First-principles data

formula & space group & theory & result \\
\hline
Ca1 N4 Sc1 Zr2 & Imma & r²SCAN & average QTAIM atomic volume of Ca 10.7 Å³; average QTAIM atomic volume of Sc 9.5 Å³; average QTAIM atomic volume of Zr 11.1 Å³; average QTAIM atomic volume of N 14.2 Å³ \\
C16H12ClNO3 & P-1 & r2SCAN+rVV10 & average QTAIM atomic volume of C 9.6 Å³; average QTAIM atomic volume of H 5.7 Å³; average QTAIM atomic volume of O 16.8 Å³; average QTAIM atomic volume of N 14.4 Å³; average QTAIM atomic volume of Cl 30.2 Å³ \\
Ag2 La2 Mg15 & R$\bar{3}$m & r²SCAN & average QTAIM atomic volume of La 30.0 Å³; average QTAIM atomic volume of Mg 13.4 Å³; average QTAIM atomic volume of Ag 35.9 Å³ \\
Y2C2F & C2/c & r²SCAN & average QTAIM atomic volume of Y 15.6 Å³; average QTAIM atomic volume of C 16.7 Å³; average QTAIM atomic volume of F 15.2 Å³ \\
Cs3 Np2 S6 U1 & C2/m & r2SCAN+rVV10 & average QTAIM atomic volume of Cs 36.2 Å³; average QTAIM atomic volume of U 21.7 Å³; average QTAIM atomic volume of Np 21.6 Å³; average QTAIM atomic volume of S 31.6 Å³ \\
La3TiBi5 & P63/mcm & r2SCAN+rVV10 & average QTAIM atomic volume of La 23.9 Å³; average QTAIM atomic volume of Ti 13.1 Å³; average QTAIM atomic volume of Bi 36.2 Å³ \\
Ba2FeTeO6 & I4/mmm & r2SCAN+U & average QTAIM atomic volume of Ba 21.5 Å³; average QTAIM atomic volume of Fe 9.5 Å³; average QTAIM atomic volume of Te 8.4 Å³; average QTAIM atomic volume of O 12.8 Å³ \\
Al3 Co1 & P4$_2$/mnm & r²SCAN & average QTAIM atomic volume of Co 31.9 Å³; average QTAIM atomic volume of Al 9.3 Å³ \\
SFMO & P2$_1$/c & r2SCAN+U & average QTAIM atomic volume of Sr 15.7 Å³; average QTAIM atomic volume of Fe 7.5 Å³; average QTAIM atomic volume of Mo 9.0 Å³; average QTAIM atomic volume of O 12.6 Å³ \\
Bi1 In1 Ti1 & Ima2 & r²SCAN & average QTAIM atomic volume of Ti 13.3 Å³; average QTAIM atomic volume of In 26.4 Å³; average QTAIM atomic volume of Bi 31.8 Å³ \\
Ba1 Bi2 Pd1 & Cmcm & r2SCAN+rVV10 & average QTAIM atomic volume of Ba 29.2 Å³; average QTAIM atomic volume of Pd 23.5 Å³; average QTAIM atomic volume of Bi 34.7 Å³ \\
Ba2 Mn1 O6 Ti1 & R$\bar{3}$m & r2SCAN+U & average QTAIM atomic volume of Ba 21.3 Å³; average QTAIM atomic volume of Mn 6.7 Å³; average QTAIM atomic volume of Ti 6.8 Å³; average QTAIM atomic volume of O 12.4 Å³ \\